Calculated properties

a (010)-oriented RhCoCuAl₃ surface [Amm2, no. 38] (10.4 Å thin film) was studied in HSE06, where its computed bandgap equals 0.0 eV. Within r²SCAN, the (100) surface of Sr3Mg2Zn7 [C2/m] (9.3 Å film) is found to have a computed bandgap of 0.0 eV. TiV3 [P4/nmm] was studied in HSE03, where its computed bandgap equals 0.0 eV. Within PBEsol, a (100)-oriented Ni₃CuAl₂ surface [Cmmm, no. 65] (3.5 Å thin film) is found to have a computed bandgap of 0.0 eV. Within HSEsol, SiSn [I213] is found to have a computed bandgap of 0.0 eV. Within LDA, the (11-20) surface of Ba2NiCu [R3m] (8.6 Å film) is found to have a computed bandgap of 0.0 eV. a (112̄0)-oriented BaRhCu₂ surface [R3̄m, no. 166] (8.5 Å thin film) was studied in HSE06, where its computed bandgap equals 0.0 eV. A sheet of IrPS3Se [C2/m] (1 layer) was studied in r2SCAN+D3(BJ), where its computed bandgap equals 1.7 eV. Within HSEsol, ZnS₂C₂O₆F₆ [R3̄, no. 148] is found to have a computed bandgap of 8.1 eV. Within LDA, a (001)-oriented HfPtGe surface [Pnma, no. 62] (15.3 Å thin film) is found to have a computed bandgap of 0.0 eV. a (101̄0)-oriented Nb₆FeAs₂ surface [P6̄2m, no. 189] (12.2 Å thin film) was studied in HSE06, where its computed bandgap equals 0.0 eV. Within HSEsol, the (11-20) surface of MgYRh4Sb2 [R-3m] (11.1 Å film) is found to have a computed bandgap of 0.0 eV.